* rhombohedral strontium uranate: r2SCAN vibrational frequency with the highest IR intensity 277 1/cm, intensity of the strongest IR band 3947 km/mol, sum of IR intensities 6069 km/mol, max. polar LO freq. 751 1/cm
* BaMg2Sb2 [P-3m1]: HSE06 with spin–orbit coupling σa/τ (undoped, 600 K) 0.00014 ×10¹⁸ per Ω m s, σa/τ (undoped, 900 K) 0.011 ×10¹⁸ per Ω m s, intrinsic electrical conductivity in the c direction divided by the relaxation time at 600 K 5.9e-05 ×10¹⁸ per Ω m s, intrinsic electrical conductivity in the c direction divided by the relaxation time at 900 K 0.0045 ×10¹⁸ per Ω m s
* SnGeSi2 [I-42d, No. 122]: r2SCAN powder d_eff 15.5 pm/V, maximum second-order NLO coefficient d for co-polarized fundamental and SH waves 21.1 pm/V, Miller's delta 0.007 pm/V
* cubic antiperovskite Ca3GeO, negative charge carriers (e⁻): HSE06 with spin–orbit coupling maximum power factor divided by relaxation time at room temperature 4.7 ×10¹⁰ W/(m K² s), maximum power factor divided by relaxation time at 600 K 12 ×10¹⁰ W/(m K² s), maximum power factor divided by relaxation time at 900 K 22 ×10¹⁰ W/(m K² s)
* FeZrCl6 [C2/c, No. 15]: r²SCAN+U+rVV10 net spin moment 0.00 μB per atom
* CaPdF6 [R-3]: r2SCAN root-mean-square displacement of Ca along one axis at 0 K 0.054 Å, root-mean-square displacement of Pd along one axis at 0 K 0.038 Å, root-mean-square displacement of F along one axis at 0 K 0.070 Å
* SrCaMgSbAs [Cmc21]: r²SCAN+rVV10 maximum phonon frequency 320 1/cm, highest zone-center longitudinal optical phonon frequency 305 1/cm, arithmetic mean of the phonon frequencies 149 1/cm, Debye temperature from the mean phonon frequency 286 K, max. phononic bandgap width 12 1/cm, ZPE 27.7 meV/atom
* CuGa5S8 [P-42m, No. 111], T = 300 K: r2SCAN κL ∥ a (within one 100 nm grain) 5.1 W/m·K, lattice thermal conductivity along the b axis within a single 100 nm grain 5.1 W/m·K, intragrain lattice thermal conductivity along c for a grain size of 100 nm 2.8 W/m·K
* Zn2GeO4 [R-3], at 300 K: r2SCAN κL ∥ a (within one 100 nm grain) 2.5 W/m·K, lattice thermal conductivity along the b axis within a single 100 nm grain 2.5 W/m·K, intragrain lattice thermal conductivity along c for a grain size of 100 nm 4.8 W/m·K
* PZT 50/50 (Pb2ZrTiO6) [P4mm, No. 99]: r2SCAN Pb-projected mean phonon frequency 69 1/cm, Zr-projected mean phonon frequency 224 1/cm, Ti-projected mean phonon frequency 328 1/cm, O-projected mean phonon frequency 372 1/cm
* ScCuSi [P-62m, No. 189]: r²SCAN with spin–orbit coupling (remark: The undoped crystal's own electrons and holes change the coefficient by 10 μV/K or more up to 10²¹ per cm³ at 300 K, up to 10²¹ at 600 K and up to 10²¹ at 900 K, and the second set's often at heavier doping and lower temperature too. Those values, of which some even have their sign reversed, hang on the overlap, and on giving electrons and holes the same relaxation time. r2SCAN can close a real gap. HSE06 gives these bands no gap) intrinsic Seebeck coefficient along the a axis at room temperature -7 μV K⁻¹, intrinsic Seebeck coefficient along the a axis at 600 K -8 μV K⁻¹, intrinsic Seebeck coefficient along the a axis at 900 K 0 μV K⁻¹, c-axis Seebeck coefficient αc (undoped, T = 300 K) -9 μV K⁻¹, c-axis Seebeck coefficient αc (undoped, T = 600 K) -13 μV K⁻¹, c-axis Seebeck coefficient αc (undoped, T = 900 K) -8 μV K⁻¹
* C8H8O4Zn [P-1, No. 2], holes: HSE06 with spin–orbit coupling (remark: The holes are so heavy that they may hop rather than move in bands, which the calculation assumes) 900 K Seebeck coefficient when doped to 1e+18 carriers per cubic centimeter 759 μV K⁻¹, 900 K Seebeck coefficient when doped to 1e+19 carriers per cubic centimeter 560 μV K⁻¹, 900 K Seebeck coefficient when doped to 1e+20 carriers per cubic centimeter 361 μV K⁻¹, 900 K Seebeck coefficient when doped to 1e+21 carriers per cubic centimeter 153 μV K⁻¹
* yttrium indium oxide (YInO3) [P6_3cm, No. 185]: r2SCAN (remark: signs depend on the cell's orientation) SHG coefficient d31 -0.77 pm/V, SHG coefficient d33 0.39 pm/V
* ZnInF4 [P1, No. 1]: r2SCAN (remark: signs depend on the cell's orientation) piezoelectric charge constant (d11) -5.2 pC/N, piezoelectric charge constant (d12) 0.4 pC/N, piezoelectric charge constant (d13) -1.2 pC/N, piezoelectric charge constant (d14) 7.2 pC/N, piezoelectric charge constant (d15) -9.6 pC/N, piezoelectric charge constant (d16) -13.5 pC/N
* Ca3PbH2 [Cmcm, No. 63]: r²SCAN with spin–orbit coupling (remark: The undoped crystal's own electrons and holes change the coefficient by 10 μV/K or more up to 10¹⁸ per cm³ at 300 K, up to 10¹⁹ at 600 K and up to 10²⁰ at 900 K, and the second set's often at heavier doping and lower temperature too. Those values, of which some even have their sign reversed, hang on the gap, and on giving electrons and holes the same relaxation time. r2SCAN usually makes a gap too narrow. HSE06 gives these bands a gap of 0.26 eV) σa/τ (undoped, 300 K) 0.082 ×10¹⁸ per Ω m s, σa/τ (undoped, 600 K) 0.78 ×10¹⁸ per Ω m s, σa/τ (undoped, 900 K) 1.9 ×10¹⁸ per Ω m s, σb/τ (undoped, 300 K) 0.030 ×10¹⁸ per Ω m s, σb/τ (undoped, 600 K) 0.36 ×10¹⁸ per Ω m s, σb/τ (undoped, 900 K) 1.2 ×10¹⁸ per Ω m s
* lithium trisilicate (Li2Si3O7) [Pbcm, No. 57]: r2SCAN phonon frequency ω of the mode with the highest Raman intensity 391 1/cm, percent area of the most intense Raman band 19, absolute Raman efficiency of the dominant peak 13 ×10⁻⁹ per cm per sr, Raman efficiency summed over all modes 66 ×10⁻⁹ per cm per sr, Tr(ε∞)/3 2.36
* U4FeGa12 [Im-3m, No. 229]: r2SCAN vibrational Helmholtz free energy at 50 K 25 meV/atom, vibrational Helmholtz free energy at 100 K 21 meV/atom, vibrational Helmholtz free energy at 200 K -1 meV/atom, vibrational Helmholtz free energy at 298 K -34 meV/atom, vibrational Helmholtz free energy at 600 K -180 meV/atom, vibrational Helmholtz free energy at 1000 K -433 meV/atom
* ZnSc2GeO6 [R3, No. 146]: r2SCAN vibrational frequency with the highest IR intensity 446 1/cm, intensity of the strongest IR band 2450 km/mol, sum of IR intensities 9410 km/mol, max. polar LO freq. 725 1/cm
* YBiSe3 [R3m, No. 160], T = 600 K: r²SCAN+rVV10 median heat-carrier MFP 20 nm, median heat-carrier speed 1.7 km/s, median τ of heat-carrying phonons 9.8 ps
* In3GeO6 [Cmc2_1, No. 36]: r²SCAN with spin–orbit coupling (remark: The undoped crystal's own electrons and holes change the coefficient by 10 μV/K or more up to 10²¹ per cm³ at 300 K, up to 10²¹ at 600 K and up to 10²¹ at 900 K, and the second set's often at heavier doping and lower temperature too. Those values, of which some even have their sign reversed, hang on the overlap, and on giving electrons and holes the same relaxation time. r2SCAN can close a real gap. HSE06 gives these bands no gap) 300 K intrinsic carrier concentration 1.3e+21 per cm³, 600 K intrinsic carrier concentration 1.4e+21 per cm³, 900 K intrinsic carrier concentration 1.4e+21 per cm³
* ZrTi2Ni4As4 [Pm, No. 6], holes: HSE06 with spin–orbit coupling 300 K Seebeck coefficient when doped to 1e+18 carriers per cubic centimeter 0 μV K⁻¹, 300 K Seebeck coefficient when doped to 1e+19 carriers per cubic centimeter 0 μV K⁻¹, 300 K Seebeck coefficient when doped to 1e+20 carriers per cubic centimeter 6 μV K⁻¹, 300 K Seebeck coefficient when doped to 1e+21 carriers per cubic centimeter 20 μV K⁻¹
* InSe3 [P1, No. 1]: r²SCAN+rVV10 and r²SCAN k²_max (thickness-shear mode) 6.7 %, maximum e31,f of a clamped film 0.36 C/m2, energy-harvesting figure of merit FOM_max 1.4 GPa
* Ca2ZrTiO6 [P2_1/c, No. 14], T = 600 K: r2SCAN third-order force as a percentage of the second-order force for classical thermal displacements 21, percentage of the inverse lifetime of heat-carrying phonons due to four-phonon collisions 18, tunnelling contribution as a percentage of thermal conductivity 42
* SrPd2SnSi [P4/nmm, No. 129]: PBEsol with spin–orbit coupling λep 0.59, partial λ of the lowest three phonon branches relative to λ_tot 40 %, superconducting critical temperature Tc 1.5 K, anisotropic superconducting transition temperature 1.9 K, Tc^McMillan 1.7 K, critical temperature Tc estimated with the Allen–Dynes equation 1.7 K